Relaxed structures from a DFT study of Cr on Al's site in GaAl3P4 (P-43m)

They can include metastable forms and reference structures, such as a clean host or a free molecule. Learned potentials proposed many of the starting structures, and made any amorphous part.

A periodic cell (Al17CrGa6P24, charge +1, net moment 2 μB), relaxed in HSE06:
48
Lattice="-5.4726 -5.4726 5.4726 -5.4726 5.4726 5.4726 -5.4726 0 -10.9453" pbc="T T T"
P -6.827 1.386 -6.855
Al -8.208 -2.709 -5.48
Ga -10.918 0.013 -5.489
Ga -5.436 -0.006 -5.465
Al -8.214 2.766 -5.463
P -9.604 -4.079 -4.08
P -12.292 -1.382 -4.084
P -6.841 -1.363 -4.112
P -9.571 1.375 -4.109
Al -8.202 0.01 -2.763
Cr -10.953 -2.73 -2.729
Al -13.693 0.009 -2.711
Al -2.738 -0.005 -2.736
Al -10.946 2.74 -2.736
Al -5.475 2.733 -2.724
P -9.602 -1.383 -1.387
P -4.099 -1.379 -1.372
P -12.324 1.378 -1.365
P -6.852 1.359 -1.37
P -9.571 4.096 -1.369
Al -8.202 -2.762 0.001
Ga -10.976 0.015 0.014
Ga -5.475 -0.011 -0.01
Ga -0.037 -0.003 -0.008
Al -8.208 2.726 0.003
P -9.574 -4.097 1.376
P -12.32 -1.362 1.382
P -6.847 -1.375 1.358
P -9.571 1.357 1.37
P -4.114 1.367 1.367
P -6.85 4.096 1.371
Al -5.472 -2.74 2.724
Al -8.208 -0.016 2.735
Al -2.739 0.002 2.706
Al -10.941 2.734 2.731
Al -5.481 2.734 2.739
Al -13.681 0.005 2.765
P -6.845 -4.097 4.097
P -9.57 -1.373 4.111
P -4.099 -1.364 4.094
P -12.304 1.367 4.105
P -6.848 1.358 4.104
P -4.11 4.108 4.111
Al -8.217 -2.761 5.47
Ga -10.945 -0.013 5.48
Al -8.212 2.727 5.471
P -9.57 1.36 6.841
P -6.846 4.096 6.842

A periodic cell (Al17CrGa6P24, net moment 3 μB), relaxed in HSE06:
48
Lattice="-5.4726 -5.4726 5.4726 -5.4726 5.4726 5.4726 -5.4726 0 -10.9453" pbc="T T T"
P -6.848 -1.347 -9.562
P -6.931 1.404 -6.812
Ga -10.946 -5.44 -5.45
Al -8.161 -2.721 -5.506
Ga -5.473 0.033 -5.498
Ga -10.954 -0.034 -5.434
Al -8.258 2.753 -5.438
P -9.483 -4.078 -4.133
P -6.819 -1.358 -4.119
P -9.596 1.367 -4.085
P -12.337 -1.4 -4.046
Al -8.199 -0.003 -2.757
Cr -10.946 -2.826 -2.743
Al -13.701 0.002 -2.715
Al -2.737 0 -2.736
Al -10.946 2.749 -2.736
P -9.565 -1.407 -1.422
P -4.103 -1.372 -1.37
P -12.298 1.368 -1.389
P -6.848 1.372 -1.382
P -9.57 4.124 -1.382
Al -8.198 -2.744 -0.014
Ga -10.941 -0.033 -0.039
Ga -5.483 0.001 -0.006
Al -8.213 2.742 -0.01
P -9.575 1.351 1.344
P -9.565 -4.101 1.361
P -12.301 -1.38 1.364
P -6.85 -1.368 1.366
P -4.126 1.37 1.374
P -6.844 4.101 1.37
Al -10.935 -2.741 2.733
Al -5.487 -2.737 2.741
Al -13.648 0.003 2.728
Al -8.21 0.004 2.737
Al -2.768 0.007 2.746
Al -10.93 2.733 2.718
Al -5.491 2.731 2.753
P -6.855 -4.098 4.113
P -9.571 -1.369 4.105
P -4.116 -1.378 4.111
P -12.294 1.372 4.098
P -6.846 1.352 4.131
P -4.132 4.112 4.118
Al -8.223 -2.742 5.488
Ga -10.938 0.001 5.477
Al -8.208 2.743 5.485
P -9.577 1.376 6.855

A periodic cell (Al17CrGa6P24, charge -1, net moment 4 μB), relaxed in HSE06:
48
Lattice="-5.4726 -5.4726 5.4726 -5.4726 5.4726 5.4726 -5.4726 0 -10.9453" pbc="T T T"
P -6.836 -1.344 -9.565
Al -8.203 0.029 -8.182
P -9.559 -1.375 -6.839
P -6.897 1.391 -6.787
Ga -10.914 -5.451 -5.471
Al -8.169 -2.759 -5.501
Ga -5.505 0.021 -5.475
Al -8.251 2.714 -5.443
P -9.526 -4.078 -4.156
P -6.841 -1.379 -4.096
P -9.6 1.339 -4.075
P -4.099 1.361 -4.098
Al -5.488 2.735 -2.76
Cr -10.949 -2.732 -2.735
Al -5.477 -2.734 -2.726
Al -8.222 -0.033 -2.708
Al -2.738 -0.006 -2.736
Al -10.946 2.735 -2.737
P -6.844 -4.102 -1.359
P -4.101 -1.372 -1.358
P -12.292 1.34 -1.398
P -6.848 1.378 -1.377
P -9.583 4.128 -1.38
P -9.52 -1.4 -1.306
Al -8.18 -2.729 0.04
Ga -10.924 -0.032 -0.008
Ga -5.482 0.005 0.002
Al -8.226 2.745 -0.015
P -12.333 -1.374 1.367
P -6.818 -1.365 1.405
P -9.582 1.38 1.373
P -4.105 1.37 1.36
P -6.847 4.102 1.358
Al -13.69 0.031 2.708
Al -8.21 0.015 2.736
Al -5.473 2.738 2.726
Al -5.46 -2.738 2.76
P -6.848 -4.112 4.1
P -9.602 -1.364 4.068
P -6.839 1.381 4.101
P -4.108 4.093 4.095
Al -8.241 -2.729 5.433
Ga -10.939 0.005 5.469
Ga -5.496 -0.032 5.478
Al -8.195 2.746 5.489
P -6.901 -1.398 6.777
P -9.573 1.377 6.85
Al -8.199 -0.033 8.18

A periodic cell (Al17CrGa6P24, charge -2, net moment 5 μB), relaxed in HSE06:
48
Lattice="-5.4726 -5.4726 5.4726 -5.4726 5.4726 5.4726 -5.4726 0 -10.9453" pbc="T T T"
Al -8.196 -0.007 -8.164
P -9.584 -1.388 -6.826
P -6.868 1.325 -6.81
Al -8.226 -2.785 -5.454
Ga -5.532 -0.018 -5.468
Al -8.195 2.689 -5.49
P -9.556 -4.144 -4.133
P -6.868 -1.4 -4.066
P -9.584 1.368 -4.094
P -4.101 1.353 -4.119
Cr -10.951 -2.735 -2.734
Al -5.496 -2.734 -2.704
Al -8.232 -0.007 -2.7
Al -2.738 0.008 -2.736
Al -10.946 2.73 -2.736
P -6.872 -4.112 -1.363
P -4.107 -1.36 -1.358
P -12.307 1.368 -1.38
P -6.826 1.394 -1.377
P -9.579 4.107 -1.365
P -9.55 -1.334 -1.331
Al -8.231 -2.697 -0.007
Ga -16.36 -0.018 -0.005
Ga -10.918 -0.004 -0.009
Ga -5.48 0.014 0.013
Al -8.217 2.739 -0.005
P -12.307 -1.387 1.354
P -6.838 -1.368 1.396
P -1.368 -1.366 1.366
P -9.588 1.403 1.398
P -4.077 1.362 1.364
P -6.842 4.113 1.357
Al -10.936 -2.734 2.706
Al -13.698 -0.006 2.69
Al -8.21 0.024 2.736
Al -5.455 2.738 2.705
Al -5.484 -2.735 2.766
P -6.847 -4.12 4.118
P -9.583 -1.367 4.079
P -6.835 1.404 4.077
P -4.081 4.072 4.066
Al -8.189 -2.698 5.479
Ga -10.942 0.014 5.459
Ga -5.501 -0.003 5.479
Al -8.205 2.741 5.479
P -6.869 -1.332 6.8
P -9.593 1.391 6.85
Al -8.187 -0.008 8.173

A periodic cell (Al17CrGa6P24, charge +3), relaxed in HSE06:
48
Lattice="-5.4726 -5.4726 5.4726 -5.4726 5.4726 5.4726 -5.4726 0 -10.9453" pbc="T T T"
P -6.733 1.473 -6.927
Al -8.194 -2.665 -5.498
Ga -10.876 0.029 -5.511
Ga -5.366 -0.03 -5.436
Al -8.223 2.809 -5.449
P -6.829 -1.357 -4.121
P -9.556 1.372 -4.116
P -9.7 -3.992 -4.01
P -12.216 -1.448 -4.015
Al -8.181 0.013 -2.787
Cr -10.951 -2.726 -2.73
Al -13.712 0.013 -2.685
Al -2.736 -0.012 -2.737
Al -10.945 2.734 -2.739
Al -5.487 2.735 -2.695
P -9.677 -1.444 -1.452
P -4.097 -1.373 -1.379
P -6.858 1.34 -1.36
P -12.337 1.378 -1.358
P -9.571 4.077 -1.373
Al -8.181 -2.792 0.007
Ga -11.016 0.029 0.035
Ga -5.47 -0.021 -0.012
Ga -0.107 -0.029 -0.04
Al -8.191 2.721 0.013
P -6.853 -1.371 1.344
P -9.581 -4.072 1.39
P -12.332 -1.351 1.401
P -9.557 1.337 1.351
P -4.13 1.379 1.385
P -6.847 4.101 1.376
Al -5.46 -2.738 2.694
Al -8.21 -0.032 2.736
Al -2.743 0 2.661
Al -10.912 2.729 2.715
Al -13.677 0.002 2.811
Al -5.508 2.728 2.756
P -6.84 -4.07 4.084
P -9.566 -1.372 4.126
P -4.089 -1.355 4.077
P -6.864 1.336 4.123
P -12.29 1.382 4.088
P -4.124 4.115 4.121
Al -8.241 -2.792 5.464
Ga -10.95 -0.018 5.479
Al -8.229 2.72 5.46
P -9.563 1.339 6.834
P -6.849 4.078 6.845

A periodic cell (Al17CrGa6P24, charge +3), relaxed in HSE06 with forces of up to 0.11 eV/Å left:
48
Lattice="-5.4726 -5.4726 5.4726 -5.4726 5.4726 5.4726 -5.4726 0 -10.9453" pbc="T T T"
P -6.817 1.404 -6.861
P -9.558 -1.357 -6.84
Al -8.197 -2.723 -5.479
Ga -10.889 0.007 -5.474
Ga -5.43 -0.019 -5.464
Al -8.217 2.756 -5.463
P -9.614 -4.063 -4.09
P -12.277 -1.382 -4.077
P -6.839 -1.356 -4.115
P -9.566 1.388 -4.099
Al -8.194 0.014 -2.773
Cr -10.94 -2.734 -2.729
Al -13.681 0.002 -2.711
Al -2.741 0 -2.735
Al -10.952 2.729 -2.739
Al -5.484 2.741 -2.744
P -6.852 -4.1 -1.369
P -9.601 -1.373 -1.388
P -4.104 -1.38 -1.369
P -12.322 1.377 -1.37
P -6.842 1.362 -1.35
P -9.585 4.096 -1.375
Al -8.206 -2.748 0.004
Ga -10.987 0.008 0.004
Ga -5.468 -0.015 -0.006
Ga -0.046 -0.016 -0.016
Al -8.22 2.729 -0.019
P -9.58 -4.088 1.375
P -12.335 -1.351 1.377
P -6.838 -1.377 1.368
P -9.576 1.352 1.369
P -4.104 1.373 1.371
P -6.864 4.092 1.381
Al -5.458 -2.732 2.737
Al -8.203 -0.019 2.719
Al -2.732 -0.009 2.705
Al -10.944 2.729 2.725
Al -5.475 2.722 2.732
Al -13.699 -0.002 2.762
P -6.849 -4.091 4.096
P -9.578 -1.376 4.125
P -6.854 1.345 4.128
P -4.114 4.112 4.113
Al -8.197 -2.749 5.478
Ga -10.949 -0.006 5.455
Al -8.214 2.725 5.465
P -6.85 4.091 6.845
P -9.582 1.349 6.851

A periodic cell (Al17CrGa6P24, charge -3), relaxed in HSE06:
48
Lattice="-5.4726 -5.4726 5.4726 -5.4726 5.4726 5.4726 -5.4726 0 -10.9453" pbc="T T T"
Al -8.195 0.013 -8.181
P -6.842 1.403 -6.857
P -9.564 -1.372 -6.834
Al -8.202 -2.734 -5.466
Ga -5.504 0.003 -5.499
Al -8.203 2.741 -5.499
Ga -10.97 -0.042 -5.443
P -9.558 -4.066 -4.099
P -12.281 -1.411 -4.059
P -6.842 -1.366 -4.097
P -9.575 1.362 -4.112
Al -13.64 -0.021 -2.758
Cr -10.949 -2.785 -2.746
Al -8.241 -0.028 -2.727
Al -2.727 0.044 -2.75
Al -10.936 2.743 -2.747
P -6.848 -4.084 -1.388
P -9.606 -1.419 -1.432
P -4.091 -1.344 -1.381
P -12.296 1.366 -1.383
P -6.841 1.394 -1.393
P -9.562 4.121 -1.379
Al -8.213 -2.693 -0.025
Ga -16.373 0.015 0.014
Ga -10.904 -0.046 -0.046
Ga -5.466 0.054 -0.008
Al -8.199 2.75 -0.004
P -9.569 -4.09 1.343
P -12.309 -1.376 1.347
P -6.836 -1.345 1.363
P -1.368 -1.349 1.368
P -9.578 1.391 1.356
P -4.086 1.389 1.368
P -6.83 4.134 1.351
Al -10.922 -2.723 2.727
Al -5.472 -2.727 2.729
Al -13.68 0.004 2.69
Al -8.194 0.063 2.722
Al -10.929 2.745 2.736
Al -5.475 2.742 2.717
P -6.834 -4.088 4.106
P -9.553 -1.341 4.085
P -6.821 1.393 4.098
Al -8.187 -2.7 5.481
Ga -10.929 0.058 5.453
Al -8.198 2.749 5.46
P -9.558 1.395 6.845
P -9.572 -1.364 9.557

A periodic cell (Al17CrGa6P24, charge -3, net moment 4 μB), relaxed in HSE06:
48
Lattice="-5.4726 -5.4726 5.4726 -5.4726 5.4726 5.4726 -5.4726 0 -10.9453" pbc="T T T"
Al -8.185 0.002 -8.17
P -6.86 1.333 -6.812
Al -8.214 -2.761 -5.469
Ga -5.518 -0.018 -5.479
Al -8.188 2.711 -5.497
P -9.539 -4.134 -4.149
P -6.856 -1.392 -4.075
P -9.575 1.376 -4.102
Cr -10.943 -2.735 -2.745
Al -5.469 -2.726 -2.71
Al -8.226 -0.007 -2.713
Al -2.727 0.042 -2.748
Al -10.939 2.745 -2.748
P -6.861 -4.091 -1.38
P -4.089 -1.342 -1.37
P -12.296 1.376 -1.39
P -6.823 1.403 -1.39
P -9.571 4.114 -1.379
P -9.538 -1.332 -1.342
Al -8.212 -2.692 -0.006
Ga -16.356 -0.012 -0.01
Ga -10.91 -0.008 -0.024
Ga -5.465 0.048 0.001
Al -8.202 2.747 -0.008
P -9.571 -4.102 1.344
P -6.835 4.131 1.349
P -12.297 -1.379 1.351
P -1.362 -1.356 1.362
P -6.829 -1.348 1.381
P -9.581 1.409 1.377
P -4.068 1.382 1.363
Al -10.918 -2.726 2.711
Al -5.485 -2.729 2.744
Al -13.691 0 2.681
Al -8.2 0.052 2.726
Al -5.459 2.746 2.694
P -6.832 -4.102 4.11
P -4.107 -1.38 4.104
P -9.57 -1.348 4.07
P -6.821 1.412 4.076
Ga -10.934 0.048 5.449
Al -8.188 -2.694 5.462
Ga -5.49 -0.002 5.476
Al -8.199 2.744 5.464
P -6.864 -1.328 6.792
P -9.58 1.403 6.845
Al -8.175 -0.003 8.166
P -9.547 -1.389 9.532

A periodic cell (Al17CrGa6P24, charge +2, net moment 1 μB), relaxed in HSE06:
48
Lattice="-5.4726 -5.4726 5.4726 -5.4726 5.4726 5.4726 -5.4726 0 -10.9453" pbc="T T T"
P -6.818 1.397 -6.859
Al -8.203 -2.709 -5.482
Ga -10.914 0 -5.482
Ga -5.423 -0.028 -5.469
Al -8.213 2.762 -5.469
P -9.601 -4.073 -4.091
P -12.286 -1.391 -4.084
P -6.83 -1.357 -4.11
P -9.565 1.378 -4.115
Al -8.205 0.001 -2.765
Cr -10.946 -2.743 -2.737
Al -13.683 0.003 -2.722
Al -2.735 -0.017 -2.739
Al -10.948 2.723 -2.739
Al -5.481 2.731 -2.726
P -6.834 -4.098 -1.371
P -9.601 -1.39 -1.396
P -4.095 -1.375 -1.369
P -12.327 1.376 -1.362
P -6.845 1.355 -1.372
P -9.571 4.077 -1.37
Al -8.206 -2.759 -0.003
Ga -10.972 0 0.003
Ga -5.477 -0.02 -0.007
Ga -0.042 -0.02 -0.017
Al -8.205 2.711 0.001
P -9.58 -4.091 1.374
P -6.845 -1.38 1.356
P -12.326 -1.348 1.379
P -9.572 1.349 1.361
P -4.104 1.371 1.37
P -6.847 4.101 1.362
Al -5.463 -2.745 2.717
Al -8.207 -0.025 2.731
Al -2.728 -0.018 2.69
Al -10.929 2.723 2.733
Al -5.487 2.724 2.732
Al -13.687 -0.007 2.775
P -6.842 -4.089 4.089
P -9.567 -1.378 4.105
P -4.094 -1.351 4.088
P -6.843 1.347 4.099
Al -8.211 -2.758 5.469
Ga -10.941 -0.021 5.466
Al -8.209 2.709 5.463
P -9.57 1.356 6.834
P -6.84 4.079 6.83
P -9.582 -1.357 9.573

A periodic cell (Al17CrGa6P24, charge -3, net moment 4 μB), relaxed in HSE06:
48
Lattice="-5.4726 -5.4726 5.4726 -5.4726 5.4726 5.4726 -5.4726 0 -10.9453" pbc="T T T"
P -6.836 -1.356 -9.574
Al -8.204 0.006 -8.174
P -9.578 -1.384 -6.83
P -6.869 1.328 -6.813
Al -8.224 -2.791 -5.456
Ga -5.521 -0.007 -5.468
Al -8.201 2.681 -5.493
P -9.553 -4.138 -4.124
P -6.866 -1.391 -4.076
P -9.582 1.369 -4.089
P -4.1 1.358 -4.105
Cr -10.958 -2.729 -2.735
Al -5.496 -2.731 -2.72
Al -8.223 -0.004 -2.695
Al -2.741 -0.013 -2.737
Al -10.951 2.719 -2.738
P -6.855 -4.111 -1.357
P -4.106 -1.376 -1.363
P -12.311 1.367 -1.378
P -6.826 1.388 -1.364
P -9.584 4.111 -1.374
P -9.545 -1.335 -1.33
Al -8.229 -2.695 -0.005
Ga -16.367 0.004 -0.006
Ga -10.917 -0.004 -0.005
Ga -5.476 -0.016 0.008
Al -8.222 2.755 -0.013
P -12.317 -1.385 1.351
P -6.836 -1.373 1.397
P -9.575 1.396 1.392
P -4.091 1.364 1.359
P -6.845 4.098 1.369
Al -10.95 -2.725 2.71
Al -13.686 0.002 2.701
Al -8.214 -0.001 2.736
Al -5.451 2.74 2.724
Al -5.47 -2.731 2.764
P -6.851 -4.114 4.104
P -9.588 -1.375 4.081
P -6.847 1.399 4.078
Al -8.189 -2.7 5.481
Ga -10.946 -0.018 5.465
Ga -5.499 0.008 5.473
Al -8.195 2.75 5.489
P -6.872 -1.327 6.794
P -9.594 1.389 6.836
Al -8.192 0.003 8.165
P -9.552 -1.386 9.545

A periodic cell (Al17CrGa6P24, charge +1, net moment 2 μB), relaxed in DD-RSH-CAM:
48
Lattice="-5.4726 -5.4726 5.4726 -5.4726 5.4726 5.4726 -5.4726 0 -10.9453" pbc="T T T"
P -6.852 1.369 -6.839
Al -8.204 -2.71 -5.485
Ga -10.918 0.017 -5.494
Ga -5.433 -0.01 -5.462
Al -8.219 2.767 -5.458
P -9.583 -4.091 -4.092
P -6.844 -1.368 -4.108
P -9.571 1.377 -4.105
Al -8.194 0.017 -2.765
Cr -10.955 -2.727 -2.726
Al -13.699 0.016 -2.71
Al -2.738 -0.007 -2.736
Al -10.946 2.742 -2.737
Al -5.474 2.732 -2.725
P -9.574 -1.366 -1.37
P -4.097 -1.382 -1.375
P -12.323 1.38 -1.37
P -6.851 1.365 -1.37
P -9.567 4.092 -1.371
Al -8.194 -2.765 0.009
Ga -10.976 0.019 0.018
Ga -5.474 -0.012 -0.011
Ga -0.037 -0.006 -0.011
Al -8.207 2.726 0.004
P -9.57 -4.096 1.38
P -12.32 -1.367 1.384
P -6.847 -1.375 1.364
P -9.567 1.362 1.375
P -4.113 1.369 1.368
P -6.852 4.093 1.374
Al -5.473 -2.741 2.725
Al -8.208 -0.015 2.735
Al -2.745 -0.004 2.702
Al -10.941 2.734 2.732
Al -5.481 2.734 2.737
Al -13.677 0 2.766
P -6.849 -4.096 4.093
P -9.571 -1.374 4.105
P -4.098 -1.369 4.092
P -12.306 1.369 4.103
P -6.853 1.364 4.098
P -4.107 4.104 4.106
Al -8.224 -2.763 5.463
Ga -10.946 -0.013 5.48
Al -8.213 2.727 5.47
P -6.845 -1.367 6.844
P -9.571 1.365 6.841
P -6.849 4.092 6.842

A periodic cell (Al17CrGa6P24, net moment 3 μB), relaxed in DD-RSH-CAM:
48
Lattice="-5.4726 -5.4726 5.4726 -5.4726 5.4726 5.4726 -5.4726 0 -10.9453" pbc="T T T"
P -6.853 -1.349 -9.561
P -6.956 1.395 -6.788
Ga -10.947 -5.445 -5.457
Al -8.148 -2.717 -5.52
Ga -5.473 0.029 -5.492
Ga -10.956 -0.029 -5.44
Al -8.271 2.758 -5.425
P -9.456 -4.09 -4.159
P -12.343 -1.393 -4.051
P -6.822 -1.361 -4.113
P -9.599 1.367 -4.077
Al -8.199 -0.001 -2.753
Cr -10.946 -2.848 -2.744
Al -2.737 -0.001 -2.736
Al -10.946 2.753 -2.736
P -9.562 -1.4 -1.415
P -4.1 -1.374 -1.371
P -12.294 1.367 -1.397
P -6.848 1.375 -1.383
P -9.566 4.123 -1.383
Al -8.198 -2.741 -0.012
Ga -10.938 -0.027 -0.032
Ga -5.482 0.001 -0.006
Al -8.212 2.742 -0.01
P -9.561 -4.099 1.364
P -12.301 -1.384 1.367
P -6.851 -1.369 1.37
P -9.571 1.358 1.351
P -4.121 1.373 1.375
P -6.847 4.099 1.372
Al -10.933 -2.742 2.733
Al -5.488 -2.738 2.742
Al -13.644 0 2.727
Al -8.21 0.005 2.737
Al -2.771 0.005 2.747
Al -10.931 2.734 2.721
Al -5.491 2.731 2.749
P -6.86 -4.096 4.11
P -9.57 -1.37 4.101
P -4.116 -1.381 4.108
P -12.298 1.375 4.097
P -6.85 1.359 4.125
P -4.129 4.108 4.112
Al -8.224 -2.739 5.486
Ga -10.939 0.001 5.476
Al -8.209 2.743 5.485
P -9.578 1.38 6.856
Al -8.23 0.005 8.227

A periodic cell (Al17CrGa6P24, charge -1, net moment 4 μB), relaxed in DD-RSH-CAM:
48
Lattice="-5.4726 -5.4726 5.4726 -5.4726 5.4726 5.4726 -5.4726 0 -10.9453" pbc="T T T"
P -6.839 -1.347 -9.564
Al -8.214 0.018 -8.182
P -9.562 -1.383 -6.835
P -6.921 1.369 -6.774
Al -8.162 -2.762 -5.506
Ga -5.507 0.013 -5.47
Al -8.259 2.711 -5.438
P -9.502 -4.099 -4.169
P -6.845 -1.384 -4.089
P -9.601 1.339 -4.068
P -4.094 1.36 -4.098
Al -5.484 2.734 -2.764
Cr -10.949 -2.731 -2.735
Al -5.478 -2.735 -2.721
Al -8.211 -0.022 -2.704
Al -2.738 -0.007 -2.736
Al -10.946 2.738 -2.737
P -6.848 -4.102 -1.36
P -4.099 -1.374 -1.36
P -12.291 1.34 -1.406
P -6.842 1.387 -1.375
P -9.58 4.126 -1.382
P -9.495 -1.38 -1.291
Al -8.171 -2.727 0.048
Ga -16.385 0.014 -0.003
Ga -10.92 -0.024 -0.002
Ga -5.481 0.005 0.003
Al -8.226 2.746 -0.013
P -12.33 -1.382 1.363
P -6.816 -1.363 1.413
P -9.579 1.389 1.38
P -4.101 1.371 1.361
P -6.85 4.099 1.36
Al -13.68 0.019 2.708
Al -8.21 0.018 2.736
Al -5.471 2.738 2.721
Al -5.464 -2.739 2.764
P -6.853 -4.112 4.099
P -9.603 -1.363 4.06
P -6.843 1.389 4.093
P -4.103 4.088 4.089
Al -8.249 -2.727 5.425
Ga -10.941 0.004 5.469
Ga -5.499 -0.023 5.473
Al -8.196 2.746 5.487
P -6.926 -1.378 6.762
P -9.579 1.386 6.848
Al -8.21 -0.022 8.176

A periodic cell (Al17CrGa6P24, charge -2, net moment 5 μB), relaxed in DD-RSH-CAM:
48
Lattice="-5.4726 -5.4726 5.4726 -5.4726 5.4726 5.4726 -5.4726 0 -10.9453" pbc="T T T"
Al -8.204 -0.013 -8.163
P -9.585 -1.395 -6.823
P -6.886 1.316 -6.804
Al -8.218 -2.788 -5.459
Ga -5.535 -0.02 -5.467
Al -8.203 2.686 -5.486
P -9.538 -4.152 -4.139
P -6.871 -1.403 -4.063
P -9.585 1.367 -4.086
P -4.096 1.353 -4.119
Cr -10.952 -2.734 -2.734
Al -5.497 -2.734 -2.701
Al -8.224 -0.001 -2.696
Al -2.738 0.007 -2.736
Al -10.946 2.732 -2.736
P -6.876 -4.11 -1.364
P -4.105 -1.363 -1.36
P -12.306 1.368 -1.387
P -6.823 1.401 -1.377
P -9.576 4.107 -1.367
P -9.531 -1.326 -1.323
Al -8.223 -2.695 0
Ga -16.358 -0.019 -0.006
Ga -10.915 -0.002 -0.008
Ga -5.479 0.014 0.013
Al -8.218 2.739 -0.004
P -12.308 -1.394 1.351
P -6.836 -1.368 1.404
P -1.371 -1.366 1.368
P -9.586 1.408 1.402
P -4.074 1.363 1.364
P -6.845 4.11 1.36
Al -10.934 -2.735 2.702
Al -13.691 -0.012 2.688
Al -8.21 0.026 2.736
Al -5.454 2.738 2.702
Al -5.486 -2.736 2.77
P -6.851 -4.119 4.118
P -9.584 -1.367 4.071
P -6.836 1.409 4.072
P -4.078 4.069 4.063
Al -8.197 -2.695 5.473
Ga -10.943 0.014 5.459
Ga -5.503 -0.001 5.477
Al -8.204 2.741 5.478
P -6.888 -1.324 6.792
P -9.596 1.399 6.85
Al -8.195 -0.002 8.169

A periodic cell (Al17CrGa6P24, charge +3), relaxed in DD-RSH-CAM:
48
Lattice="-5.4726 -5.4726 5.4726 -5.4726 5.4726 5.4726 -5.4726 0 -10.9453" pbc="T T T"
P -6.744 1.474 -6.935
P -9.585 4.111 -6.827
Al -8.194 -2.662 -5.503
Ga -10.871 0.041 -5.523
Ga -5.367 -0.027 -5.437
Al -8.224 2.811 -5.444
P -6.839 -1.361 -4.118
P -9.561 1.379 -4.112
P -9.691 -3.985 -3.998
P -12.22 -1.447 -4.018
Al -8.181 0.024 -2.798
Cr -10.953 -2.716 -2.728
Al -13.711 0.022 -2.676
Al -2.737 -0.013 -2.737
Al -10.946 2.746 -2.737
Al -5.485 2.73 -2.7
P -9.671 -1.445 -1.452
P -4.089 -1.384 -1.38
P -6.862 1.342 -1.365
P -12.333 1.383 -1.361
P -9.565 4.084 -1.374
Al -8.179 -2.8 0.014
Ga -11.02 0.039 0.046
Ga -5.471 -0.027 -0.019
Ga -0.108 -0.028 -0.039
Al -8.195 2.717 0.009
P -6.853 -1.38 1.347
P -9.576 -4.078 1.39
P -12.333 -1.355 1.401
P -9.549 1.341 1.363
P -4.131 1.376 1.376
P -6.856 4.09 1.379
Al -5.463 -2.744 2.699
Al -8.209 -0.041 2.736
Al -2.748 0.004 2.656
Al -10.918 2.728 2.718
Al -13.672 0.005 2.815
Al -5.502 2.73 2.752
P -6.845 -4.076 4.085
P -9.567 -1.38 4.123
P -4.089 -1.358 4.076
P -6.869 1.341 4.109
P -12.291 1.378 4.096
Al -8.243 -2.799 5.459
Ga -10.948 -0.026 5.487
Al -8.224 2.716 5.463
P -9.559 1.342 6.837
P -6.855 4.085 6.846

A periodic cell (Al17CrGa6P24, charge +3), relaxed in DD-RSH-CAM:
48
Lattice="-5.4726 -5.4726 5.4726 -5.4726 5.4726 5.4726 -5.4726 0 -10.9453" pbc="T T T"
P -9.556 -1.357 -6.85
P -6.844 1.369 -6.828
Al -8.203 -2.727 -5.475
Ga -10.894 0.007 -5.484
Ga -5.425 -0.028 -5.46
Al -8.222 2.752 -5.465
P -9.586 -4.089 -4.092
P -6.839 -1.366 -4.102
P -9.57 1.389 -4.1
Al -8.199 0.011 -2.775
Al -5.481 2.736 -2.753
Cr -10.95 -2.727 -2.723
Al -13.691 0.003 -2.718
Al -2.734 0.001 -2.738
Al -10.951 2.727 -2.733
P -6.852 -4.097 -1.37
P -9.566 -1.355 -1.362
P -4.093 -1.369 -1.367
P -12.331 1.382 -1.374
P -6.847 1.37 -1.364
P -9.572 4.085 -1.372
Al -8.193 -2.743 0.005
Ga -10.988 0.004 0
Ga -5.476 -0.008 -0.019
Ga -0.035 -0.013 -0.007
Al -8.217 2.719 -0.008
P -9.573 -4.085 1.377
P -12.335 -1.357 1.376
P -6.84 -1.368 1.383
P -9.585 1.359 1.368
P -4.097 1.377 1.382
P -6.868 4.096 1.371
Al -5.457 -2.735 2.738
Al -8.209 -0.008 2.721
Al -2.722 -0.015 2.706
Al -10.938 2.729 2.741
Al -5.482 2.725 2.722
Al -13.692 -0.01 2.763
P -6.848 -4.089 4.089
P -9.586 -1.38 4.112
P -6.865 1.354 4.12
P -4.119 4.103 4.104
Al -8.2 -2.747 5.457
Ga -10.939 -0.003 5.466
Al -8.213 2.73 5.477
P -6.846 -1.361 6.844
P -6.844 4.085 6.843
P -9.58 1.363 6.851

A periodic cell (Al17CrGa6P24, charge -3), relaxed in DD-RSH-CAM:
48
Lattice="-5.4726 -5.4726 5.4726 -5.4726 5.4726 5.4726 -5.4726 0 -10.9453" pbc="T T T"
Al -8.197 -0.005 -8.176
P -6.866 1.379 -6.837
Al -8.194 -2.726 -5.481
Ga -10.962 -0.027 -5.451
Ga -5.501 -0.009 -5.496
Al -8.211 2.746 -5.484
P -9.534 -4.091 -4.124
P -6.838 -1.381 -4.09
P -9.574 1.374 -4.099
Al -13.652 -0.014 -2.758
Cr -10.94 -2.754 -2.739
Al -8.224 -0.018 -2.737
Al -2.725 0.056 -2.749
Al -10.94 2.758 -2.748
P -6.854 -4.085 -1.391
P -9.55 -1.383 -1.384
P -4.082 -1.341 -1.381
P -12.299 1.374 -1.393
P -6.844 1.398 -1.399
P -9.562 4.111 -1.383
Al -8.19 -2.709 0.001
Ga -16.374 -0.002 0.008
Ga -10.915 -0.032 -0.037
Ga -5.464 0.063 -0.009
Al -8.194 2.744 -0.001
P -9.569 -4.089 1.346
P -12.304 -1.382 1.357
P -1.375 -1.356 1.368
P -6.831 -1.343 1.372
P -9.578 1.395 1.359
P -4.074 1.386 1.373
P -6.836 4.133 1.356
Al -10.916 -2.733 2.727
Al -5.487 -2.736 2.727
Al -13.682 -0.007 2.69
Al -8.197 0.064 2.723
Al -5.477 2.739 2.703
Al -10.921 2.74 2.75
P -6.837 -4.087 4.11
P -4.106 -1.381 4.103
P -9.561 -1.342 4.071
P -6.822 1.397 4.092
Al -8.211 -2.708 5.456
Ga -10.93 0.063 5.453
Al -8.205 2.74 5.455
P -6.851 -1.385 6.843
P -9.56 1.399 6.852
P -9.566 -1.375 9.547
